Simulation summary

DFT-r2SCAN predicts that a Ga substitutional on Al in Zr3AlC2 MAX phase (1 in 6) has a lattice constant a of 3.336 Å, a lattice constant c of 19.87 Å, a mean distance from the doped site to its 12 nearest neighbours of 3.187 Å and a change in volume per atom of -0.261 %.
DFT-HSE06 gives Sn substituting for As in NaScAs2O7 (space group C2) (25% Sn) a lattice constant a of 6.851 Å, a lattice constant b of 9.003 Å, a lattice constant c of 4.974 Å, a mean distance from the doped site to its 4 nearest neighbours of 1.963 Å and a change in volume per atom of 3.921 %.
DFT-PBEsol gives tetragonal Hf3ZrMn2 (space group P4/mmm) a lattice constant a of 3.151 Å and a lattice constant c of 10.50 Å.
DFT-r2SCAN predicts that tetragonal LaAg2SnGe (space group I4mm) has a lattice constant a of 4.452 Å, a lattice constant c of 11.49 Å, a density of 7.964 g/cm³, a mean distance to the nearest neighbour of 2.791 Å and a shortest distance between two atoms of 2.632 Å.